Computed values

Q: What does GGA-PBE give for WCoCu [P3112, trigonal] (at the lattice parameters of WCoAl)?
A: The DOS within ~0.2 eV of EF is 0.967 states/eV per atom.

Experiment gives unstrained CdSe (sphalerite, F-43m) a band gap of 1.7 eV (300 K, direct).
Task: estimate the r²SCAN result for zincblende cadmium(II) selenide (at the lattice parameters of HgSe).
Answer: calculated Eg^dir 0.964 eV

Q: What does WC give for an ultrathin sheet of HfNbS4?
A: The DOS within ~0.2 eV of EF is 0.361 states/eV per atom.

Q: What does AM05 give for GeSi2N4 [Pm] (-3% uniaxial strain along [001], other dimensions held)?
A: The electron effective mass is 0.42 m₀.